Computed values

Formula & Space group & Case & Method & Remark & Result \\
\hline
a-Ga-Zn-O (cation ratio Ga:Zn = 5:1) & - & O atom (bonded to 2 Ga and 1 Zn at 1.82 to 2.04 Å), sample 7, generated by quenching, no defect introduced & r2SCAN meta-GGA & such values missed their lab check; a learned potential made the glass & ¹⁷O quadrupole coupling constant (C_Q) 6.02 MHz; electric field gradient asymmetry parameter 0.74 \\
exchange reaction WH$_2$F$_4$(g) + AlH$_3$(g) → WH$_3$F$_3$(g) + AlH$_2$F(g) & - & - & PBE0-D3(BJ)//ωB97X-D3(BJ) & not checked against measurements; part of the path wasn't followed, so the barrier may be higher & 298 K enthalpy of the transition structure on the singlet PES relative to infinitely separated reactants -62.0 kJ/mol \\
cubic BAs & F$\bar{4}$3m, cubic & pair made of a B vacancy and an As antisite on the B site (VB–AsB), global-minimum configuration found for each charge state & HSE06 hybrid DFT & not checked against measurements & relaxation volume in charge state 0 12.7 Å³; lowest (most negative or least positive) strain derivative of the formation energy among defect orientations, (001) biaxial tension, q = 0 -208 meV/%; upper bound over defect orientations of the formation energy change per unit tensile biaxial strain in the (001) plane, defect charge 0 -111 meV/%; strain derivative of the defect formation energy for uniaxial stress along [110] (tensile strain positive), charge state 0, minimum over defect orientations -127 meV/%; strain sensitivity of the defect formation energy under [110] uniaxial tensile stress, signed maximum over orientations (q = 0) -17 meV/% \\
substitutional P on the C site with added H near the SiO$_2$/4H-SiC{0001} interface & - & 4H-SiC(0001) Si-face/SiO$_2$, interface no. 1, 3.8 Å on the semiconductor side & TASK & one site in one model; shallow levels aren't counted; the passivant doesn't stay bonded at the defect & favoured charge state with the Fermi energy at the 4H-SiC VBM 2 e; q(E$_F$ = E$_C$), 4H-SiC 0.00 e \\
(100) HfF$_4$ & - & ligand transfer F* + BBr3 → Br* + BFBr2, which hands Br to a top Hf atom (originally bonded to 6 F), 1.52 nm² slab cell & r2SCAN+rVV10 & not checked against measurements & energy of the most strongly bound state found relative to the separated reactants -1.21 eV; reaction energy from the most stable bound state found to the separated products 0.76 eV \\
H$_2$O adsorbed on Mo(110) with an I precoverage of 6.2 nm⁻² & - & slab cell with a surface area of 1.12 nm² & r2SCAN+rVV10//rev-vdW-DF2 & the same calculation in rev-vdW-DF2 missed its lab check on clean surfaces & adsorption energy ΔE$_{ads}$ (exothermic negative) -0.60 eV; shift in adsorption energy vs. the clean surface (positive if weaker) 0.19 eV \\
Br$_2$ adsorbed at the bare ($\bar{1}$11) face of monoclinic ZrO$_2$ & - & molecular adsorbate, areal density 0.75 nm⁻² & ωB97M-V//r2SCAN+rVV10 & not checked against measurements; at best metastable, as a reacted form is lower in r2SCAN+rVV10 & adsorbate binding energy E$_b$ (more negative = stronger binding) -0.64 eV \\
zinc-blende GaP & F-43m & Re on Ga's site, net spin 0 μB at charge 0 and 1 μB at charge -1 & r2SCAN meta-GGA & from an extrapolated curve; such barriers missed their lab check, and real ones can be far lower & ΔE$_b$ for electron capture, q = 0 (classical, from potential energy curves along the configuration coordinate) 0.06 eV \\
ZnInGaO4 & R3m & Co on In's site, ordered model, neutral, 1e20 defects/cm³ & r2SCAN + T-matrix and Boltzmann transport & this method missed its lab check; the real, disordered material conducts heat much less well & mean inverse phonon lifetime at 0.5 THz from defect-induced force-constant changes alone 0.0053 ns⁻¹; mean inverse phonon lifetime at 1 THz from defect-induced force-constant changes alone 0.086 ns⁻¹; mean inverse phonon lifetime at 1.5 THz from defect-induced force-constant changes alone 0.46 ns⁻¹ \\
a-Ga-Zn-O (cation ratio Ga:Zn = 1:5) & - & O atom (of a hydroxyl; neighbours Zn at 1.98 Å (which has 4 O), Zn at 2.02 Å (4 O), Zn at 2.03 Å (4 O); H at 1.008 Å; 1.01 Å from the defect) at interstitial H (charge +1; as a hydroxyl; nearest metals Zn at 2.4 Å, Zn at 2.5 Å, Zn at 2.5 Å, Zn at 2.6 Å and Zn at 2.6 Å), 1 eV line broadening, absolute energy scale set by the measured peak of ZnO & LAK with a full core hole on r2SCAN geometries & such values missed their lab check; a learned potential made the glass & O K-edge absorption onset at a cross section of 0.25 Mb 533.53 eV; intensity-weighted mean energy of the O K-edge absorption (528–548 eV) 539.74 eV; oxygen K-edge absorption peak energy (1st of 2 peaks) 536.3 eV; energy of the 2nd of 2 peaks in the O K-edge XANES 539.3 eV \\
amorphous In-Ga-Zn oxide (In:Ga:Zn = 1:1:2) & - & O atom (bonded to 1 Ga and 3 Zn; to 2 Ga and 1 Zn without the defect; 2.22 Å from the defect) at an O vacancy with one H 3.7 Å away (charge -1; as H on metal; the missing O was bonded to 2 Ga and 1 Zn; the metals nearest to the vacant site are Zn at 1.4 Å, In at 1.9 Å, Zn at 2.3 Å, Ga at 3.0 Å and Zn at 3.3 Å) & HSE06 on r2SCAN geometries & such values missed their lab check; a learned potential made the glass; metals trap two of the electrons, and in HSE06 such forms are almost never as stable as charge +1 & ¹⁷O quadrupole coupling constant (C_Q) 3.12 MHz \\
a-Ga-Zn-O (cation ratio Ga:Zn = 2:1) & - & O atom (of a hydroxyl; neighbours Ga at 1.91 Å (which has 5 O), Zn at 1.93 Å (4 O); H at 0.984 Å; 0.98 Å from the defect) at interstitial H (charge +1; as a hydroxyl; nearest metals Ga at 2.4 Å, Ga at 2.5 Å, Zn at 2.5 Å, Ga at 2.6 Å and Ga at 3.4 Å) & HSE06 on r2SCAN geometries & such values missed their lab check; a learned potential made the glass; includes a lasting rearrangement of the glass & ¹⁷O quadrupole coupling constant (C_Q) -5.65 MHz; electric field gradient asymmetry parameter 0.76 \\
α-quartz SiO$_2$ & - & pair made of Li at an interstitial site and Ge substituting for Si (Li$_{i}$–Ge$_{Si}$), q = +1 & r2SCAN meta-GGA & such values missed their lab check & initial-state ΔBE(Si 2p) vs. defect-free crystal (single atom at r = 3.8 Å from defect center) 1.00 eV; initial-state ΔBE(Si 2p) vs. defect-free crystal (single atom at r = 4.3 Å from defect center) 0.62 eV \\
α-Al2O3 & R-3c & Ge on Al's site next to Si on Al's site, charge -1, spin 1/2, about C3 symmetry & PBEsol on HSE06 geometries & this charge is never the stable one & N↑ − N↓ summed over all Al atoms 0.09 electrons; N↑ − N↓ summed over all Ge atoms 0.52 electrons; N↑ − N↓ summed over all O atoms 0.39 electrons; N↑ − N↓ summed over all Si atoms 0.00 electrons \\
zinc-blende GaAs & F-43m & Se on As's site next to Sn on Ga's site, charge 0, atom: Se with 3 Ga at 2.46 Å and 1 Sn at 3.17 Å, part of the defect & PBEsol ΔSCF on r2SCAN geometries & such values missed their lab check, which had only other elements; one k-point can split like atoms by about 0.3 eV & Se 3d core-level binding energy shift relative to substitutional Se on the As site in charge state +1 -1.05 eV \\
the gas-phase protolysis SiF3OCH3 + CH3OH → SiF2(OCH3)2 + HF & - & - & CCSD(T)//ωB97X-D3(BJ) & the same calculation in ωB97M-V missed its lab check on activation energies & activation enthalpy ΔH‡ at 298 K for the singlet pathway from isolated reactants 85.9 kJ/mol \\